First-principles data

compound & space group & method & calculated E$_{gap}$ [eV] \\
\hline
YRhH6 & R-3m & revM06 & 3.7 \\
Hg$_2$Tl$_4$Cl$_3$F & C222, #21 & GW (G0W0 from r2SCAN) & 3.6 \\